First-principles data

gaseous Mo(PH3), name: (phosphine)molybdenum
functional: ωB97M-V//ωB97X-D3(BJ)
remark: a species has a lower, rearranged form
Mo 5s character of the vertically ionized orbital: 70 %
Mo 4d character of the vertically ionized orbital: 10 %
P 3p character of the vertically ionized orbital: 7 %
P 3s character of the vertically ionized orbital: 6 %
proportion of the orbital vacated on vertical ionisation lying outside the occupied shells of the free atoms: 8 %
rms radius of the hole orbital for vertical ionization: 2.2 Å

gaseous Mo(O)Et, name: ethyloxomolybdenum
functional: ωB97M-V//ωB97X-D3(BJ)
Mo 5s character of the vertically ionized orbital: 39 %
Mo 4d character of the vertically ionized orbital: 33 %
O 2p character of the vertically ionized orbital: 16 %
proportion of the orbital vacated on vertical ionisation lying outside the occupied shells of the free atoms: 9 %
rms radius of the hole orbital for vertical ionization: 1.7 Å

gaseous MoMe, name: methylmolybdenum
functional: ωB97M-V//ωB97X-D3(BJ)
Mo 5s character of the vertically ionized orbital: 62 %
Mo 4d character of the vertically ionized orbital: 26 %
C 2p character of the vertically ionized orbital: 8 %
rms radius of the hole orbital for vertical ionization: 1.8 Å

gaseous MoEt, name: ethylmolybdenum
functional: ωB97M-V//ωB97X-D3(BJ)
Mo 5s character of the vertically ionized orbital: 65 %
Mo 4d character of the vertically ionized orbital: 21 %
C 2p character of the vertically ionized orbital: 9 %
rms radius of the hole orbital for vertical ionization: 1.9 Å

gaseous Mo(N2), name: (dinitrogen)molybdenum
functional: ωB97M-V//ωB97X-D3(BJ)
Mo 5s character of the vertically ionized orbital: 96 %
rms radius of the hole orbital for vertical ionization: 2.0 Å

gaseous Mo(OH), name: hydroxomolybdenum
functional: ωB97M-V//ωB97X-D3(BJ)
Mo 5s character of the vertically ionized orbital: 63 %
Mo 4d character of the vertically ionized orbital: 28 %
proportion of the orbital vacated on vertical ionisation lying outside the occupied shells of the free atoms: 5 %
rms radius of the hole orbital for vertical ionization: 1.8 Å

gaseous MoO(OMe), name: methoxooxomolybdenum
functional: ωB97M-V//ωB97X-D3(BJ)
Mo 5s character of the vertically ionized orbital: 49 %
Mo 4d character of the vertically ionized orbital: 29 %
O 2p character of the vertically ionized orbital: 15 %
proportion of the orbital vacated on vertical ionisation lying outside the occupied shells of the free atoms: 7 %
rms radius of the hole orbital for vertical ionization: 1.7 Å

gaseous Mo(NtBu)(OH), name: (tert-butylimido)(hydroxo)molybdenum
functional: ωB97M-V//ωB97X-D3(BJ)
Mo 5s character of the vertically ionized orbital: 49 %
Mo 4d character of the vertically ionized orbital: 39 %
N 2p character of the vertically ionized orbital: 5 %
proportion of the orbital vacated on vertical ionisation lying outside the occupied shells of the free atoms: 4 %
rms radius of the hole orbital for vertical ionization: 1.7 Å